crystal; symmetry; system; functional; result
In4Se3S; Pmm2; neutral interstitial Li atom (Li_i), 32-site supercell, all Δμ = 0 relative to the elemental phases; PET-OMAD-S+D3(BJ) (machine-learned potential); E_f -1.22 eV
AuHS; Aem2; ultrathin sheet, 3L; HSE06+D3; "height difference Δz between the highest and lowest atoms 13.91 Å; mean layer spacing 5.048 Å"